- Tm2CdGe2 (P4/mbm): r2SCAN with spin–orbit coupling (remark: The undoped crystal's own electrons and holes change the coefficient by 10 μV/K or more up to 10²¹ per cm³ at 300 K, up to 10²¹ at 600 K and up to 10²¹ at 900 K, and the second set's often at heavier doping and lower temperature too. Those values, of which some even have their sign reversed, hang on the overlap, and on giving electrons and holes the same relaxation time. r2SCAN can close a real gap. In the DFT code and without spin-orbit coupling, HSE06 gives these bands no gap) Seebeck coefficient S_a of the undoped material at 300 K 6 μV K⁻¹, Seebeck coefficient S_a of the undoped material at 600 K 16 μV K⁻¹, Seebeck coefficient S_a of the undoped material at 900 K 26 μV K⁻¹, Seebeck coefficient along c at zero doping and T = 300 K -10 μV K⁻¹, Seebeck coefficient along c at zero doping and T = 600 K -15 μV K⁻¹, Seebeck coefficient along c at zero doping and T = 900 K -19 μV K⁻¹
- LaYV2O8 (I-4m2), at 300 K: r2SCAN meta-GGA median phonon MFP for thermal transport 28 nm, v_median of heat-carrying phonons 3.5 km/s, median phonon scattering time for heat-carrying modes 7.0 ps
- Hg2ZnS3 (Cmc21): HSE06 with spin–orbit coupling intrinsic σ/τ along the a axis at 900 K 0.0025 ×10¹⁸ per Ω m s, σ_b/τ (undoped, 900 K) 0.0025 ×10¹⁸ per Ω m s, relaxation-time-normalized electrical conductivity of the undoped crystal parallel to the c axis at 900 K 0.0025 ×10¹⁸ per Ω m s
- Fe2(SeO3)3 (P63/m), at 600 K: r2SCAN+U κ_L ∥ a (within one 100 nm grain) 0.88 W m-1 K-1, lattice thermal conductivity along the b axis within a single 100 nm grain 0.88 W m-1 K-1, lattice contribution to the thermal conductivity along c within one grain of size 100 nm 2.5 W m-1 K-1
- BaS2O7 (P-1): r2SCAN meta-GGA (remark: without LO-TO splitting) highest Γ-point phonon frequency 1342 cm⁻¹
- AgB3O5 (Pna21), at 300 K: r2SCAN meta-GGA phonon frequency at 50% of cumulative κ_lat (grain size 100 nm) 232 cm⁻¹, phonon frequency at 90% of cumulative κ_lat (grain size 100 nm) 578 cm⁻¹
- Sc2HfS5 (Cmcm), holes: HSE06 with spin–orbit coupling S at carrier concentration 1e+18 cm⁻³ and T = 900 K 614 μV K⁻¹, S at carrier concentration 1e+19 cm⁻³ and T = 900 K 416 μV K⁻¹, S at carrier concentration 1e+20 cm⁻³ and T = 900 K 227 μV K⁻¹, S at carrier concentration 1e+21 cm⁻³ and T = 900 K 81 μV K⁻¹
- post-perovskite NaZnF3 (Cmcm), at 300 K: r2SCAN meta-GGA median phonon MFP for thermal transport 5.1 nm, v_median of heat-carrying phonons 2.6 km/s, median phonon scattering time for heat-carrying modes 1.7 ps
- BaSbAsO6 (P312): r2SCAN meta-GGA largest squared electromechanical coupling factor for thickness-shear vibration 1.2 %, maximum effective transverse piezoelectric coefficient e_31,f 0.38 C/m², (e_31,f²/ε)_max 1.5 GPa
- SmIr2Ge2 (P4/nmm): r2SCAN meta-GGA plasma frequency 4.0 eV, root-mean-square Fermi velocity 0.48 ×10⁶ m/s, logarithmic average phonon frequency ω_log 9.8 meV, α²F(ω)/ω-weighted RMS phonon energy 13 meV, electron-phonon coupling constant λ times mean square phonon energy 120 meV², phonon energy at 50% of the integrated e-ph coupling strength λ 9.6 meV
- M-type GdTaO4 (C2/c), at 300 K: r2SCAN meta-GGA percentage ratio of third-order to harmonic forces under classical thermal sampling 14, percentage contribution of four-phonon processes to the scattering of heat-carrying phonons 6, off-diagonal contribution to lattice thermal conductivity in percent 7
- BaGaSnH (P3m1): r2SCAN meta-GGA (remark: signs depend on the cell's orientation) piezoelectric modulus e15 0.28 C/m², piezoelectric modulus e22 0.08 C/m², piezoelectric modulus e31 -0.26 C/m², piezoelectric modulus e33 0.46 C/m²